Compound, Symmetry, Theory, Remark, Enthalpy of formation [eV atom⁻¹]
O₅Sr₂Zn₃, "Immm, No. 71", r²SCAN+D3(BJ), -, -2.14
NiPdSn₄, "P2₁/c, No. 14", PBEsol, -, -0.23
RbKCdO2, I4mm, SOGGA, doubtful: it includes the strain energy of another functional's geometry, -1.05
NbO₁₀V₃, "Pm, No. 6", r²SCAN+rVV10, -, -2.59
MgPd₂, "Pnma, No. 62", TM, doubtful: it includes the strain energy of another functional's geometry, -0.52
Ga₂Ge₂O₇, "C2/m, No. 12", SevenNet-0 (machine-learned potential), -, -1.72
Bi₂GaHf₃Zr₃, "P-62m, No. 189", r²SCAN-L, doubtful: it includes the strain energy of another functional's geometry, -0.40
CdSe₄Sn₃, "R-3m, No. 166", PBEsol, -, -0.45